Ti<sub>2</sub>Ag<sub>5</sub> intermetallic in I4/mmm, (1 1 0) facet, 8.2 Å film by PBEsol -> density of states within about 0.2 eV of the Fermi energy 0.757 states/eV per atom
Hf2CuGa2 in P4/mbm by PBEsol (remark: doubtful) -> density of states within about 0.2 eV of the Fermi energy 0.400 states/eV per atom
Sc3P in Pnma, (010) surface, 8.3 Å film by r2SCAN -> density of states within about 0.2 eV of the Fermi energy 1.070 states/eV per atom
Cu<sub>2</sub>GeSe<sub>2</sub>Te in Imm2 by PBEsol -> density of states within about 0.2 eV of the Fermi energy 0.086 states/eV per atom
HfTaS₂Se₂ in Cm, nanosheet, 1 layer by r²SCAN+D3(BJ) -> density of states within about 0.2 eV of the Fermi energy 0.375 states/eV per atom
In3Se4 in R-3m by rVV10 -> density of states within about 0.2 eV of the Fermi energy 0.188 states/eV per atom
CaCoGa4 in Pmma, (001) surface, 20.3 Å film by PBEsol -> density of states within about 0.2 eV of the Fermi energy 0.434 states/eV per atom
hafnium zinc carbide Hf<sub>2</sub>ZnC in R-3m, (11-20) facet, 8.1 Å film by r²SCAN+D3(BJ) -> density of states within about 0.2 eV of the Fermi energy 0.671 states/eV per atom
ScHf<sub>2</sub>Zn<sub>9</sub> intermetallic in C2/m, (1 0 0) facet, 4.2 Å film by r²SCAN+SOC -> density of states within about 0.2 eV of the Fermi energy 0.850 states/eV per atom
MgYZn intermetallic in P-62m, (10-10) facet, 19.3 Å film by vdW-DF-cx -> density of states within about 0.2 eV of the Fermi energy 0.925 states/eV per atom
NiCuAl<sub>2</sub> intermetallic in Fm-3m, (1 1 0) facet, 10.3 Å film by HSE06 -> density of states within about 0.2 eV of the Fermi energy 0.295 states/eV per atom
LaRhIn<sub>2</sub> intermetallic in Cmcm, (0 0 1) facet, 7.9 Å film by HSE06 -> density of states within about 0.2 eV of the Fermi energy 0.519 states/eV per atom
RhCoNiAl<sub>3</sub> intermetallic in P4mm, (1 1 0) facet, 4.1 Å film by PBEsol -> density of states within about 0.2 eV of the Fermi energy 0.777 states/eV per atom, largest local magnetic moment (spin contribution) 0.000 μ_B
Mg3Pd, (11-20) film, about 12 Å thick, with Au for the outermost Mg by PBEsol (remark: doubtful) -> density of states within about 0.2 eV of the Fermi energy 0.366 states/eV per atom
MgScGa intermetallic in P-62m, (10-10) facet, 12.0 Å film by PBEsol -> density of states within about 0.2 eV of the Fermi energy 0.725 states/eV per atom
Y<sub>3</sub>RuNi<sub>2</sub> intermetallic in P4/mmm, (1 1 0) facet, 9.4 Å film by SOGGA -> density of states within about 0.2 eV of the Fermi energy 0.668 states/eV per atom